{"formula": "FeF2", "case": "slab model of the (001) surface, t ≈ 10 Å, outermost F atoms replaced with Br", "xc": "DFT-PBEsol", "largest on-site spin moment [μB]": 3.573}
{"formula": "RbLiRuF6", "sg": "P312, no. 149", "case": "(11-20)-oriented surface, thickness t = 5.3 Å", "xc": "DFT-PBEsol", "largest on-site spin moment [μB]": 2.273}